Simulation summary

Formula	Symmetry	System	Method	Peak figure of merit with electrons at 900 K for the lattice scaled from 300 K
ordered Mg<sub>0.125</sub>Cd<sub>0.875</sub>O	P3m1	-	derived from AMSET without the carriers' screening of phonons (r2SCAN's bands fitted to HSE06's, with spin-orbit coupling), and from the phonons' Boltzmann equation (r2SCAN)	0.203
ordered Cd<sub>0.8</sub>Zn<sub>0.2</sub>Se	I-4	temperature: 300	derived from AMSET without the carriers' screening of phonons (r2SCAN's bands fitted to HSE06's, with spin-orbit coupling), and from the phonons' Boltzmann equation (r2SCAN)	0.249
ordered CdTe<sub>0.25</sub>Se<sub>0.75</sub>	Pmm2	-	derived from AMSET without the carriers' screening of phonons (r2SCAN's bands fitted to HSE06's, with spin-orbit coupling), and from the phonons' Boltzmann equation (r2SCAN+rVV10)	0.354
HgBeSe<sub>2</sub>	I-42d	-	derived from AMSET without the carriers' screening of phonons (r2SCAN's bands fitted to HSE06's, with spin-orbit coupling), and from the phonons' Boltzmann equation (r2SCAN)	0.507
strontium orthogermanate (Sr<sub>2</sub>GeO<sub>4</sub>)	P2<sub>1</sub>/c	-	derived from AMSET without the carriers' screening of phonons (r2SCAN's bands fitted to HSE06's, with spin-orbit coupling), and from the phonons' Boltzmann equation (r2SCAN)	0.149
Ba<sub>3</sub>SrMo<sub>4</sub>O<sub>16</sub>	P1	-	derived from AMSET without the carriers' screening of phonons (r2SCAN's bands fitted to HSE06's, with spin-orbit coupling), and from the phonons' Boltzmann equation (r2SCAN+U)	0.0392
Sc4Ga4O11	P1	-	derived from AMSET without the carriers' screening of phonons (r2SCAN's bands fitted to HSE06's, with spin-orbit coupling), and from the phonons' Boltzmann equation (r2SCAN)	0.1496
CdSiN<sub>2</sub>	Pna2<sub>1</sub>	-	derived from AMSET without the carriers' screening of phonons (r2SCAN's bands fitted to HSE06's, with spin-orbit coupling), and from the phonons' Boltzmann equation (r2SCAN)	0.041
magnesium antimonate (MgSb<sub>2</sub>O<sub>6</sub>)	P4<sub>2</sub>/mnm	-	derived from AMSET without the carriers' screening of phonons (r2SCAN's bands fitted to HSE06's, with spin-orbit coupling), and from the phonons' Boltzmann equation (r2SCAN)	0.0239
BaIn4Se7	Pmn21	-	derived from AMSET without the carriers' screening of phonons (r2SCAN's bands fitted to HSE06's, with spin-orbit coupling), and from the phonons' Boltzmann equation (r2SCAN+rVV10)	0.7